DFT results

HSE06 on r2SCAN geometries gives a metal with a share of the trapped electrons at an O vacancy holding one H (charge -1; with two electrons trapped on metals) in underdense amorphous InGaZnO$_4$ of density 4.75 g/cm³ (remark: such values missed their lab check, which had only other elements; a learned potential made the glass; some sites may ionize in a larger cell; some sites aren't minima in HSE06; some sites include a lasting rearrangement of the glass; most sites are probably less stable than at charge +1) an unsigned ¹¹⁵In QCC (C_Q), avg. of the 11 sites with In–O CN of 4 of 244 MHz.